Q: What does r2SCAN give for O-vacancy-assisted migration of O-site F in hexagonal lanthanum sesquioxide (path: the lowest for long-range travel within one plane, charge +3) (remark: the pair may not be bound; not checked against measurements)?
A: The migration barrier is 0.67 eV.

Task: estimate the r2SCAN result for an O atom (bonded to 2 In and 1 Ga; to 2 In, 1 Ga and 1 Zn without the defect; 2.47 Å from the defect) at an O vacancy holding one H (charge -1; as H on metal; the missing O was bonded to 3 In and 1 Ga; nearest metals Ga at 2.0 Å, In at 2.3 Å, In at 2.3 Å, In at 2.8 Å and Zn at 3.5 Å) in amorphous indium gallium zinc oxide with an atomic ratio of In:Ga:Zn = 3:2:1 (remark: not checked against measurements; a learned potential made the glass; it may ionize in a larger cell; metals trap two of the electrons, and in HSE06 such forms are almost never as stable as charge +1; includes a lasting rearrangement of the glass; without the cell's charged background, about 0.2 eV higher per unit of positive charge; with the core hole its sign may differ).
Answer: initial-state O 1s binding-energy shift (relative to its element's mean in the defect-free film) -0.58 eV and initial-state O 1s binding-energy shift (relative to the same atom without the defect) -0.20 eV

Task: estimate the r2SCAN ΔSCF on r2SCAN+rVV10 geometries result for an I atom (bonded to Hf, and to Mo of the surface) of intact adsorbed HfI4 on p(2×1)-O/Mo(110) (0.5 ML, threefold hollow) (areal coverage of 0.89 per square nanometer) (remark: not checked against measurements).
Answer: core-level I 3d5/2 binding-energy shift (relative to I bonded to Hf in gaseous HfI4, after adding the adsorbate-free surface's work function) -1.56 eV, initial-state part of the I 3d5/2 shift (relative to I bonded to Hf in gaseous HfI4, after adding the adsorbate-free surface's work function) 0.70 eV and final-state (screening) part of the I 3d5/2 shift (relative to I bonded to Hf in gaseous HfI4, after adding the adsorbate-free surface's work function) -2.26 eV

Task: estimate the PBE0-D3(BJ)//ωB97X-D3(BJ) result for the gas-phase dissociative electron attachment e⁻ + ZnCl(hfac) → ZnCl⁻ + hfac (hfac: hexafluoroacetylacetonato) (remark: not checked against measurements).
Answer: thermochemical threshold energy at 0 K 2.11 eV

Q: What does r2SCAN give for an O atom (bonded to 2 In and 2 Zn; 3.52 Å from the defect) at interstitial H (charge -1; as a hydroxyl; nearest metals Zn at 2.2 Å, Zn at 2.7 Å, In at 2.7 Å, Zn at 2.7 Å and Zn at 2.8 Å) in amorphous In-Ga-Zn oxide (In:Ga:Zn = 1:1:4) (remark: not checked against measurements; a learned potential made the glass; it may ionize in a larger cell; metals trap two of the electrons, and in HSE06 such forms are almost never as stable as charge +1; without the cell's charged background, about 0.2 eV higher per unit of positive charge; with the core hole its sign may differ)?
A: The initial-state O 1s binding-energy shift (relative to its element's mean in the defect-free film) is -0.25 eV and the initial-state O 1s binding-energy shift (relative to the same atom without the defect) is -0.05 eV.

Task: estimate the r2SCAN result for a Mg interstitial defect (Mgᵢ) in alpha-aluminum(III) oxide.
Answer: Bader charge of the Mg atom (defect charge +2) 1.72 e

Task: estimate the r2SCAN+rVV10 result for Pb adatom on a free-standing 1H-WS₂ monolayer containing a single top-layer S vacancy (transition state for permeation through the layer).
Answer: height above the sheet's mid-plane -1.65 Å, Bader charge of Pb 0.54 e, Hirshfeld moment of Pb 0.00 μB, net spin moment 0 μB, shortest Pb-S distance 2.30 Å and shortest Pb-W distance 2.57 Å

Q: What does RPBE + defect scattering theory give for interstitial Cl in Al2Lu (Fd-3m) (remark: not checked against measurements)?
A: The residual resistivity in the dilute limit is 31.6 μΩ cm per at.%.

Q: What does HSE06 (relaxed in HSE06) give for one added water molecule (whole or as two hydroxyls) in amorphous InGaZnO4 of low density (4.75 g/cm³) (at a site beside a void where it rests at charge 0 as two hydroxyls, with O bonded to Zn at 2.08 Å, In at 2.22 Å, Zn at 2.23 Å, and O bonded to Zn at 2.01 Å, In at 2.36 Å, In at 2.37 Å) (remark: a learned potential made the glass; not checked against measurements, and a related check on crystals missed; one site in one model)?
A: The energy as two hydroxyls less that as the whole molecule is -0.48 eV.

Task: estimate the ωB97M-V//ωB97X-D3(BJ) result for gaseous ZrCl3.
Answer: ground-state spin multiplicity 2

Q: What does RPBE//rev-vdW-DF2 give for Ni(C₂H₅)Cl* → NiCl* + C₂H₅* on Al/Ni-terminated NiAl(110) (remark: this method puts whole depositions too far uphill)?
A: The reaction energy (each species adsorbed separately) is 0.42 eV.

Task: estimate the LDA result for the polar Pca2₁ phase of HfO₂ with 3.12 cat.% Ca and compensating vacancies on 1.56% of O sites (zero pressure, single Hf₃₁CaO₆₃ SQS realization, uniform (no nucleation or domain walls) switching through the tetragonal phase) (remark: not checked against measurements).
Answer: switching barrier 59.0 meV per formula unit, energy of the reversed state relative to the start, with the dopants left in place 15.9 meV per formula unit and spontaneous polarization (half the charge switched along c) 52.1 μC/cm²